{"formula": "Ag1 Lu12 O48 Y11", "sg": "Cm", "xc": "DFT (r2SCAN)", "enthalpy of formation [eV/atom]": -3.06}
{"formula": "Ag2HgSiTe2Se2", "sg": "C2", "xc": "DD-RSH-CAM", "computed band gap energy E_g from DD-RSH-CAM [eV]": 1.27}
{"formula": "Bi2 Cl1 Lu1 O4", "sg": "P4/mmm", "xc": "DFT (r2SCAN)", "mass density [g/cm3]": 8.76, "energy above the convex hull of competing phases [meV atom⁻¹]": -56, "E_coh [eV/atom]": 4.90}
{"formula": "C2 Ta1 Ti2", "sg": "C2/c", "xc": "DFT (r2SCAN)", "enthalpy of formation [eV/atom]": -0.81}